DFT results

crystal & space group & functional & remark & result \\
\hline
Ti$_{2}$FeNiSb$_{2}$ & R3m & r2SCAN meta-GGA & - & gap slope with pressure 6.3 meV/GPa; calculated gap slope with log volume -0.93 eV; calculated least direct gap slope with log volume -0.76 eV; hydrostatic bulk modulus 147 GPa \\
Ba$_{2}$FeO$_{4}$ & I4/mmm & r2SCAN+U & - & nearest neighbours (Fe–O) 1.91 Å; nearest neighbours (Ba–O) 2.74 Å \\
Sc5FeZn4 & P4/mmm & r2SCAN meta-GGA & - & electrons per atom (filled shells, Sc 3d) 2.1; band centre from the Fermi level (filled shells, Sc 3d) -1.52 eV; electrons per atom (filled shells, Fe 3d) 6.8; band centre from the Fermi level (filled shells, Fe 3d) -1.96 eV; electrons per atom (filled shells, Zn 3d) 9.9; band centre from the Fermi level (filled shells, Zn 3d) -7.23 eV \\
tristrontium magnesium disilicate (Sr$_{3}$MgSi$_{2}$O$_{8}$) & P$\bar{3}$m1 & r2SCAN meta-GGA & - & energy above hull 6 meV/atom; cohesive energy 6.05 eV/atom; density 4.40 g/cm³ \\
Sc$_{4}$RhPdCu$_{2}$ & R$\bar{3}$m & r2SCAN meta-GGA & - & wavelength (dip in reflectance) 440 nm; reflectance (dip in reflectance) 26 % \\
SrCoP & P4/nmm & r2SCAN+rVV10 & - & net moment 0.18 μB per atom \\
Ta$_{4}$GaGe & P4/mcc & r2SCAN meta-GGA & metallic, and in good metals electrons carry most of the heat & bulk over shear modulus 1.75; longitudinal sound speed 5.08 km/s; transverse sound speed 2.90 km/s; mean sound speed 3.22 km/s; Debye temperature 375 K; minimum lattice thermal conductivity 0.93 W/(m K) \\
PrTeI & Pmmn & r2SCAN+rVV10 & - & electron mass (along a) 0.34 m_e; electron mass (along b) 0.36 m_e; electron mass (along c) 1.4 m_e \\
YRhPtSi$_{2}$ & P4/nmm & r2SCAN meta-GGA & - & absorption of a small sphere in water (400 to 700 nm) 18 μm²/μm³; absorption of a small sphere in water (700 to 1350 nm) 6.7 μm²/μm³ \\
BaIrAsF & P4/nmm & r2SCAN meta-GGA & - & permittivity at 633 nm (ε1) 7.4; permittivity at 633 nm (ε2) 4.0 \\
C$_{10}$H$_{10}$N$_{4}$O$_{8}$U & P$\bar{1}$ & r2SCAN+rVV10 & - & electrons per atom (filled shells, O 2p) 4.6; band centre from the valence band top (filled shells, O 2p) -2.96 eV; electrons per atom (filled shells, N 2p) 3.5; band centre from the valence band top (filled shells, N 2p) -4.00 eV; electrons per atom (filled shells, H 1s) 0.6; band centre from the valence band top (filled shells, H 1s) -5.91 eV \\
NdNbO4 & C2/c & r2SCAN meta-GGA & - & mean Bader charge (Nd) 2.30 e; mean Bader charge (Nb) 2.78 e; mean Bader charge (O) -1.27 e \\